DFT results

| Compound | Space group | Theory | Result |
|---|---|---|---|
| LaTiSbO6 | P-31c, trigonal | r2SCAN meta-GGA | mean Bader charge (La) 2.32 e; mean Bader charge (Ti) 2.36 e; mean Bader charge (Sb) 3.07 e; mean Bader charge (O) -1.29 e |
| Nb3AuZn | P213, cubic | r2SCAN meta-GGA | mean Bader charge (Nb) 0.55 e; mean Bader charge (Au) -1.49 e; mean Bader charge (Zn) -0.16 e |